Calculated properties

Formula	Symmetry	System	Theory	Remark	Ordinary low-field Hall coefficient R_H for B ∥ a at 295 K (negative for electrons) [×10⁻¹⁰ m³/C]	Ordinary low-field Hall coefficient R_H for B ∥ b at 295 K (negative for electrons) [×10⁻¹⁰ m³/C]	Weak-field ordinary Hall constant at 295 K for a c-axis field (positive if hole-like) [×10⁻¹⁰ m³/C]	Ordinary Hall coefficient R_0 in the weak-field limit at 295 K, averaged over directions (negative for electron-like carriers) [×10⁻¹⁰ m³/C]
W3NiB3	Cmcm, #63	r²SCAN geometry, a < b < c setting	LAK + Boltzmann transport with a constant mean free path	the same calculation in r2SCAN missed its lab check	-3.93	-1.29	-2.39	-2.54
Lu2Pt	Pnma, #62	at the r2SCAN equilibrium geometry, lattice constants ordered b < a < c	LAK + Boltzmann transport with a constant relaxation time	the same calculation in r2SCAN missed its lab check on Hall coefficients for a constant mean free path; a component's sign depends on the scattering that is assumed; so anisotropic that a polycrystal's value can lie far from the mean	-2.87	4.69	0.103	0.641